First-principles data

According to VASP (PBE), Sn in Si(001) in the presence of F (Δμ = −0.23 eV) has a clearing potential of -0.626 eV, a mean surface stress of 0.238 N/m, a distance to a phase boundary of 0.15 eV and a segregation energy of -0.170 eV.
According to our DFT code (LDA), Sn in +1% strained Ge(001) in the presence of Se (Δμ = −0.35 eV) has a clearing potential of -0.617 eV, a mean surface stress of 1.23 N/m, a distance to a phase boundary of 0.27 eV and a segregation energy of -0.470 eV.